Simulation summary

r2SCAN+rVV10 run on pseudomorphic V overlayer on clean cubic TaN(100) (remark: this method missed its lab check on wetting; depends on the slab's thickness, as the crystal is unstable; includes a change of the substrate itself; a soft, vacancy-free slab, unlike the real crystal) finished: ΔEf (ML 1) per atom vs. unstrained bulk metal, negative for wetting = 0.16 eV, change in surface energy on adding the first monolayer, relative to the bulk metal = 0.26 J m⁻²